Simulation summary

Calculations on the 119Sn Mössbauer resonance in SnAlAgS$_4$ (I-4) with DFT-r2SCAN yield an isomer shift at Sn nuclei (CaSnO$_3$ or SnO$_2$ standard) of 1.38 mm/s, a quadrupole splitting (QS) at the Sn site of 0.10 mm/s, a V$_{zz}$(Sn) of -1.23 ×10²¹ V/m² and an EFG asymmetry parameter η at the Sn site of 0.00. Calculations on the 119Sn Mössbauer spectrum of Rh4SnSb3 (Pm) with DFT-r2SCAN yield an isomer shift at Sn nuclei (CaSnO$_3$ or SnO$_2$ standard) of 1.74 mm/s, a quadrupole splitting (QS) at the Sn site of -1.02 mm/s, a V$_{zz}$(Sn) of 11.8 ×10²¹ V/m² and an EFG asymmetry parameter η at the Sn site of 0.55. With DFT-r2SCAN, we obtain for the 119Sn Mössbauer resonance in SnGaAg$_2$Ba (P4/nmm) an isomer shift at Sn nuclei (CaSnO$_3$ or SnO$_2$ standard) of 2.26 mm/s, a quadrupole splitting (QS) at the Sn site of 1.55 mm/s, a V$_{zz}$(Sn) of -18.7 ×10²¹ V/m² and an EFG asymmetry parameter η at the Sn site of 0.00. With r2SCAN+rVV10, we obtain for the 119Sn Mössbauer spectrum of C8H24FeN2Se10Sn4 (I-4) an isomer shift at Sn nuclei (CaSnO$_3$ or SnO$_2$ standard) of 1.62 mm/s, a quadrupole splitting (QS) at the Sn site of 0.58 mm/s, a V$_{zz}$(Sn) of -6.96 ×10²¹ V/m² and an EFG asymmetry parameter η at the Sn site of 0.29. With r2SCAN+rVV10, we obtain for the 119Sn Mössbauer resonance in SnSrBa$_2$O (Imma) an isomer shift at Sn nuclei (CaSnO$_3$ or SnO$_2$ standard) of 1.81 mm/s, a quadrupole splitting (QS) at the Sn site of 0.46 mm/s, a V$_{zz}$(Sn) of -5.49 ×10²¹ V/m² and an EFG asymmetry parameter η at the Sn site of 0.05. Calculations on the 119Sn Mössbauer resonance in SnCaSr$_2$N (P4/mmm) with r2SCAN+rVV10 yield an isomer shift at Sn nuclei (CaSnO$_3$ or SnO$_2$ standard) of 1.95 mm/s, a quadrupole splitting (QS) at the Sn site of -1.13 mm/s, a V$_{zz}$(Sn) of 13.6 ×10²¹ V/m² and an EFG asymmetry parameter η at the Sn site of 0.00. Calculations on the 119Sn Mössbauer spectrum of Mg14HfSn (Amm2) with DFT-r2SCAN yield an isomer shift at Sn nuclei (CaSnO$_3$ or SnO$_2$ standard) of 2.02 mm/s, a quadrupole splitting (QS) at the Sn site of 1.44 mm/s, a V$_{zz}$(Sn) of -17.0 ×10²¹ V/m² and an EFG asymmetry parameter η at the Sn site of 0.36. With DFT-r2SCAN, we obtain for the 119Sn Mössbauer resonance in SnBi$_{12}$O$_{20}$ (I23) an isomer shift at Sn nuclei (CaSnO$_3$ or SnO$_2$ standard) of 0.58 mm/s and a quadrupole splitting (QS) at the Sn site of 0.00 mm/s. Calculations on the 119Sn Mössbauer resonance in Sn$_3$Ca (Pm-3m) with DFT-r2SCAN yield an isomer shift at Sn nuclei (CaSnO$_3$ or SnO$_2$ standard) of 2.59 mm/s, a quadrupole splitting (QS) at the Sn site of -1.06 mm/s, a V$_{zz}$(Sn) of 12.8 ×10²¹ V/m² and an EFG asymmetry parameter η at the Sn site of 0.00. With DFT-r2SCAN, we obtain for the 119Sn Mössbauer resonance in L21 SnMnCu$_2$ an isomer shift at Sn nuclei (CaSnO$_3$ or SnO$_2$ standard) of 1.44 mm/s and a quadrupole splitting (QS) at the Sn site of 0.00 mm/s. Calculations on the 119Sn Mössbauer resonance in SnAg$_2$Ba$_5$ (I4/mcm) with DFT-r2SCAN yield an isomer shift at Sn nuclei (CaSnO$_3$ or SnO$_2$ standard) of 1.90 mm/s, a quadrupole splitting (QS) at the Sn site of -0.06 mm/s, a V$_{zz}$(Sn) of 0.67 ×10²¹ V/m² and an EFG asymmetry parameter η at the Sn site of 0.00. With DFT-r2SCAN, we obtain for the 119Sn Mössbauer spectrum of La5RuSn3 (P63/mcm) an isomer shift at Sn nuclei (CaSnO$_3$ or SnO$_2$ standard) of 1.99 mm/s, a quadrupole splitting (QS) at the Sn site of -1.31 mm/s, a V$_{zz}$(Sn) of 14.9 ×10²¹ V/m² and an EFG asymmetry parameter η at the Sn site of 0.64.